Simulation summary

amorphous InGaZnO4, In atom (bonded to 6 O; 2.98 Å from the defect) at an O vacancy holding two H (charge +2; as one H on metal and a hydroxyl; the missing O was bonded to 1 In, 1 Ga and 1 Zn; nearest metals Zn at 1.9 Å, Ga at 2.0 Å, In at 2.5 Å, Ga at 2.7 Å and Ga at 3.1 Å) by LAK on r2SCAN geometries (remark: such values missed their lab check, which had only other elements; a learned potential made the glass; the sign means little, as η is near 1) → C_Q(¹¹⁵In) -168 MHz
amorphous mixed oxide of indium, gallium and zinc in the atomic proportions 4:2:3, In atom (bonded to 5 O at 2.06 to 2.26 Å), defect-free, quenched sample 3 by r2SCAN (remark: such values missed their lab check, which had only other elements; a learned potential made the glass) → C_Q(¹¹⁵In) -207 MHz, electric field gradient asymmetry parameter 0.63
non-crystalline In-Ga oxide of metal composition In:Ga = 3:1, In atom (bonded to 5 O; to 6 O without the defect; 2.26 Å from the defect) at an O vacancy (charge +2; the missing O was bonded to 3 In; nearest metals In at 2.3 Å, In at 2.4 Å, In at 2.5 Å, In at 2.8 Å and Ga at 3.7 Å) by LAK on r2SCAN geometries (remark: such values missed their lab check, which had only other elements; a learned potential made the glass) → C_Q(¹¹⁵In) 246 MHz
amorphous mixed oxide of indium, gallium and zinc in the atomic proportions 1:2:1, In atom (bonded to 5 O; to 6 O without the defect; 2.39 Å from the defect) at an O vacancy (charge +2; the missing O was bonded to 1 In and 2 Ga; nearest metals Ga at 2.1 Å, In at 2.4 Å, Ga at 2.5 Å, Ga at 3.2 Å and Ga at 3.4 Å) by r2SCAN (remark: such values missed their lab check, which had only other elements; a learned potential made the glass) → C_Q(¹¹⁵In) 134 MHz, electric field gradient asymmetry parameter 0.43
amorphous mixed oxide of indium, gallium and zinc in the atomic proportions 3:1:1, In atom (neighbours O at 2.03, 2.08, 2.20 and 2.36 Å; H at 1.86 Å; nearest metal In at 3.09 Å; 1.86 Å from the defect) at an O vacancy holding two H (charge +2; as one H on metal and a hydroxyl; the missing O was bonded to 2 In and 2 Zn; nearest metals In at 2.0 Å, Zn at 2.2 Å, In at 2.4 Å, Zn at 2.7 Å and Zn at 3.1 Å) by LAK on r2SCAN geometries (remark: such values missed their lab check, which had only other elements; a learned potential made the glass) → C_Q(¹¹⁵In) 315 MHz, electric field gradient asymmetry parameter 0.83
amorphous mixed oxide of indium, gallium and zinc in the atomic proportions 2:1:1, In atom (bonded to 5 O; 3.26 Å from the defect) at interstitial H (charge -1; as H on metal; nearest metals Zn at 1.7 Å, Zn at 1.8 Å, In at 2.1 Å, In at 3.1 Å and In at 3.3 Å) by r2SCAN (remark: such values missed their lab check, which had only other elements; a learned potential made the glass; usually not the lowest form at this charge) → C_Q(¹¹⁵In) 341 MHz, electric field gradient asymmetry parameter 0.57
non-crystalline In-Zn oxide of metal composition In:Zn = 1:2, In atom (bonded to 5 O; to 6 O without the defect; 2.59 Å from the defect) at an O vacancy (charge 0; the missing O was bonded to 2 In and 2 Zn; nearest metals In at 1.5 Å, Zn at 1.9 Å, In at 2.6 Å, Zn at 3.0 Å and Zn at 3.0 Å) by HSE06 on r2SCAN geometries (remark: such values missed their lab check, which had only other elements; a learned potential made the glass) → C_Q(¹¹⁵In) -277 MHz
amorphous mixed oxide of indium, gallium and zinc in the atomic proportions 1:4:1, In atom (bonded to 6 O; 2.58 Å from the defect) at an O vacancy holding two H (charge +2; as one H on metal and a hydroxyl; the missing O was bonded to 1 In and 2 Ga; nearest metals Ga at 1.6 Å, Ga at 2.0 Å, In at 2.6 Å, Ga at 3.2 Å and Ga at 3.3 Å) by LAK on r2SCAN geometries (remark: such values missed their lab check, which had only other elements; a learned potential made the glass) → C_Q(¹¹⁵In) 229 MHz